{"formula": "Cu2 Se2 Si1 Te2 Zn1", "sg": "Fmm2", "xc": "r²SCAN + SOC", "remark": "The undoped crystal's own electrons and holes change the coefficient by 10 μV/K or more up to 10¹⁹ per cm³ at 600 K and up to 10¹⁹ at 900 K, and the second set's often at heavier doping and lower temperature too. Those values, of which some even have their sign reversed, hang on the gap, and on giving electrons and holes the same relaxation time. r2SCAN usually makes a gap too narrow. HSE06 gives these bands a gap of 0.85 eV", "σ_a/τ (undoped, 300 K) [×10¹⁸ per Ω m s]": 0.0051, "σ_a/τ (undoped, 600 K) [×10¹⁸ per Ω m s]": 0.29, "σ_a/τ (undoped, 900 K) [×10¹⁸ per Ω m s]": 1.6, "ratio of b-axis electrical conductivity to relaxation time at room temperature without doping [×10¹⁸ per Ω m s]": 0.0018, "ratio of b-axis electrical conductivity to relaxation time at 600 K without doping [×10¹⁸ per Ω m s]": 0.11, "ratio of b-axis electrical conductivity to relaxation time at 900 K without doping [×10¹⁸ per Ω m s]": 0.59}